| crystal | symmetry | system | functional | remark | result |
|---|---|---|---|---|---|
| one Ni atom on free-standing monolayer 1H-MoS2 with two neighbouring empty S columns | - | - | r²SCAN+rVV10 | this method missed its lab check | binding energy (at its deepest site, against the free atom, positive if bound) 4.12 eV; energy relative to the free atom (at the transition state for passing through) -2.67 eV; energy relative to bulk Ni (at its deepest site) 0.72 eV; energy relative to bulk Ni (at the transition state for passing through) 2.18 eV; energy relative to an adatom on the pristine sheet (at its deepest site) -0.85 eV; energy relative to an adatom on the pristine sheet (at the transition state for passing through) 0.61 eV |
| nitrogen substituting for oxygen in amorphous indium gallium zinc oxide (In:Ga:Zn = 5:1:6) | - | relative to half a molecule each of N2 and O2, electron chemical potential at the CBM, O site originally bonded to In at 2.14, 2.20 and 2.21 Å | DD-PBE0 | a learned potential made the glass; not checked against measurements, and a related check on crystals missed; one site in one model | formation energy (charge +1) 5.14 eV; formation energy (charge -1) 4.08 eV |
| Si(111) capped by a monolayer of H, one on each topmost Si | - | etch step (*Si)2SiF2 + HF(g) + HF(g) → (*Si)SiF3 + *SiH + HF(g) (HF breaking the Si-Si back bond, with a second HF as the proton's relay; once the site has reacted with 1 HF), simulation cell with a 1.15 nm² cross-section parallel to the surface | transition-state theory on ωB97M-V//r²SCAN+rVV10 | r2SCAN+rVV10 missed its lab check on barriers | log10 of the rate constant of crossing the barrier in s⁻¹ (from the adsorbed state, 25 °C) -13.8; log10 of the rate constant of crossing the barrier in s⁻¹ (from the adsorbed state, 250 °C) -2.6; log10 of the rate constant of crossing the barrier in s⁻¹ (from the adsorbed state, 600 °C) 3.3 |
| interstitial H in amorphous In-Ga oxide (In:Ga = 2:1) | - | 32 sampled sites that can trap electrons, Fermi level at the conduction band minimum | r2SCAN | a learned potential made the glass | share of sites whose stable charge is +1 100 % |
| zinc indium gallium oxide ZnInGaO4 | R3m, rhombohedral | Au interstitial (Au_i) | G₀W₀@r²SCAN + r²SCAN relaxation energies | a lower state may be missing; the guest may have taken a host atom's site; spin-orbit coupling matters here, and is left out; less sure for a partly filled d or f shell; an unsure finite-size correction; the host's gap may be too narrow; not converged with the cell's size; not checked against measurements | transition level above valence band (+3/+1) 0.93 eV |
| hydroxylated β-Ga2O3(010) (terminal OH: 5.8 nm⁻², bridging OH: 5.8 nm⁻²) after 5.8 OH → F substitutions per nm² | - | reaction OH(surface) + 1/2 F2(g) → F(surface) + 1/2 O2(g) + 1/2 H2(g), simulation cell with a 1.37 nm² cross-section parallel to the surface | HSE06//r²SCAN+rVV10 | not checked against measurements | mean reaction energy (from zero up to this coverage) -0.61 eV |
| gaseous AlMe2(tBu) | - | name: (tert-butyl)dimethylaluminium | ωB97M-V without VV10//ωB97X-D3(BJ) | not checked against measurements | mean static electronic polarizability 15.4 Å³ |
| the aqueous equilibrium [Pt(NH3)(H2O)3]²⁺ + NH3 ⇌ [Pt(NH3)2(H2O)2]²⁺ + H2O | - | - | DLPNO-CCSD(T)/CBS//B3LYP-D4 plus ωB97M-V/SMD solvation with no outer waters | the same calculation in ωB97M-V/SMD missed its lab check; the method's mean absolute error on like measurements is 9.5 log units | log10 of the binding constant at 25 °C 16.4 |
| OH-terminated amorphous SiO2 (4.1 OH nm⁻²) | - | MoCl5 adsorbed on a full inhibitor layer of 1,3-dimethylimidazol-2-ylidene (bound by IMe + H* → C5H9N2*; 0.7 per nm²), 10 Pa gas pressure, 1.45 nm² cell | transition-state theory on optB88-vdW//r²SCAN+rVV10 | not checked against measurements; one patch of a glass that a learned potential made; the slab has a lower form; with estimated vibrations | log10 of the equilibrium fractional coverage by the intact molecule, ignoring reactions (400 °C) 0.0 |
| amorphous mixed oxide of indium, gallium and zinc in the atomic proportions 10:1:1 | - | In atom (neighbours O at 2.04, 2.07, 2.13 and 2.53 Å; H at 1.84 Å; nearest metal In at 3.22 Å; 1.84 Å from the defect) at an O vacancy holding one H (charge +1; as H on metal; the missing O was bonded to 3 In and 1 Zn; nearest metals In at 2.1 Å, In at 2.2 Å, Zn at 2.4 Å, In at 2.8 Å and In at 3.4 Å) | HSE06 ΔSCF on r²SCAN geometries | not checked against measurements; a learned potential made the glass; without the cell's charged background, about 0.2 eV higher per unit of positive charge | core-level In 3d binding-energy shift (relative to its element's mean in the defect-free film) 0.14 eV |
| Br-atom loss on electron ionization of gaseous SnBrI3 (products: SnI3⁺ + Br + 2 e⁻) | - | - | B2GP-PLYP-D3(BJ)//ωB97X-D3(BJ) | not checked against measurements | thermochemical threshold energy at 0 K 10.48 eV |
| single H atom inserted into amorphous Ta2N | - | without zero-point correction, top of the lowest-barrier long-range migration path in one cell, tantalum neighbors at 1.82, 1.83 and 1.87 Å | PBEsol on rescaled r²SCAN geometries | not checked against measurements; for H in metallic glasses such barriers are mostly above the measured ones; a learned potential made the glass | activation energy of permeation (per atom, from H2 gas) 0.11 eV; activation energy of diffusion 0.91 eV |
| chlorine-passivated Ge(100)-2×1 surface with one chlorine atom on each dimer atom | - | etch step (*Ge)2(*GeCl)GeCl + H2O(g) → (*Ge)2(*GeCl)Ge(OH) + HCl(g) (H2O replacing Cl), computational cell spanning 1.28 nm² in the surface plane | transition-state theory on rev-vdW-DF2//r²SCAN+rVV10 | r2SCAN+rVV10 missed its lab check on barriers; the products lie above the transition state | log10 of the rate of crossing the barrier in s⁻¹ (from the gas at 1 Torr, per free site, 25 °C) -3.3; log10 of the rate of crossing the barrier in s⁻¹ (from the gas at 1 Torr, per free site, 250 °C) -1.1; log10 of the rate of crossing the barrier in s⁻¹ (from the gas at 1 Torr, per free site, 600 °C) 0.1; log10 of the rate constant of crossing the barrier in s⁻¹ (from the adsorbed state, 25 °C) -1.1; log10 of the rate constant of crossing the barrier in s⁻¹ (from the adsorbed state, 250 °C) 4.5; log10 of the rate constant of crossing the barrier in s⁻¹ (from the adsorbed state, 600 °C) 7.4 |
| isolated neutral Mo–Sn atom pair | - | lowest electronic state found, relative to the separated-atom limit | scalar-relativistic CCSD(T) | not checked against measurements | interaction energy (0.9 Å apart) 368.6 eV; interaction energy (1 Å apart) 237.4 eV; interaction energy (1.1 Å apart) 157.2 eV; interaction energy (1.2 Å apart) 105.2 eV; interaction energy (1.3 Å apart) 70.70 eV; interaction energy (1.4 Å apart) 47.63 eV |
| periclase (MgO) | - | B interstitial (B_i), net charge +3 e | PBEsol | - | distance from B to O (the 4 nearest O) 1.50 Å; stretching force constant between B and O (the 4 nearest O) 7.9 eV/Å²; distance from B to Mg (the 4 nearest Mg) 2.17 Å; stretching force constant between B and Mg (the 4 nearest Mg) 8.3 eV/Å² |
| hydroxylated hexagonal La2O3(0001) surface at a coverage of 10.0 OH nm⁻² | - | O atom (in ClMoO2; bonded to Mo, and to La of the surface; accepting an H bond from O) of the adsorbed product of the step O-H* + MoO2Cl2 → O-MoO2Cl* + HCl, θ = 0.83 nm⁻² | PBEsol ΔSCF on r²SCAN+rVV10 geometries | its lab check passed, but had no case like this; one of several forms of this termination; the surface is metastable, as it has a lower form; the substrate's O line converged slowly; the product may have lower forms; a little less sure, as it converged slowly | core-level O 1s binding-energy shift (relative to the substrate's own line) 2.00 eV |